Calculated properties

compound & functional & remark & energy barrier for migration along [001] of the pair formed by Ge on a Rh site and a Rh vacancy [eV] & energy barrier for migration along [1-30] of the pair formed by Ge on a Rh site and a Rh vacancy [eV] \\
\hline
Ge diffusion along the Σ5 (310)[001] symmetric tilt grain boundary in fcc Rh & RPBE & the same calculation in r2SCAN missed its lab check & 0.90 & 0.94 \\